{"compound": "RbNaH2O2", "space_group": "Pm", "system": "neutral fluorine interstitial, under +1% of biaxial strain in the (001) plane (on the ordered crystal's own axes), 36-atom cell, from the pure elements", "method": "SevenNet-0+D3(BJ) (machine-learned potential)", "formation enthalpy [eV]": -3.10}
{"compound": "ordered Si0.5Ge0.25Sn0.25", "space_group": "Pmm2", "system": "neutral germanium self-interstitial, 32-atom cell, from the pure elements", "method": "DFT-LDA", "formation enthalpy [eV]": 3.07}
{"compound": "WMo2S6", "system": "neutral tungsten-site vacancy in a sheet, 36-atom cell, from the pure elements", "method": "PET-MAD-S 1.6 (machine-learned potential)", "formation enthalpy [eV]": 6.01}
{"compound": "ordered Hf0.75Ti0.25S2", "space_group": "P2/m", "system": "neutral hafnium-site vacancy (site 3 of 3), 24-atom cell, from the pure elements", "method": "DFT-LDA", "remark": "doubtful: it includes the strain energy of another functional's geometry", "formation enthalpy [eV]": 9.28}
{"compound": "2H-NbSe2", "system": "neutral selenium self-interstitial, 24-atom cell, Nb-rich", "method": "MACE-MPA-0 (machine-learned potential)", "remark": "doubtful: it includes the strain energy of another functional's geometry", "formation enthalpy [eV]": 3.59}
{"compound": "MgCd4ZnS6", "space_group": "P3m1", "system": "neutral sulfur-site vacancy (site 2 of 6), 36-atom cell, from the pure elements", "method": "PET-OMAD-S (machine-learned potential)", "formation enthalpy [eV]": 2.52}
{"compound": "HgZnSiSe4", "space_group": "I-4", "system": "neutral Si vacancy, 35-atom cell, from the pure elements", "method": "MACE-MPA-0 (machine-learned potential)", "formation enthalpy [eV]": 2.40}
{"compound": "WMoN2", "space_group": "P-6m2", "system": "neutral W-on-Mo antisite, 36-atom cell, from the pure elements", "method": "r2SCAN meta-GGA", "formation enthalpy [eV]": 0.59}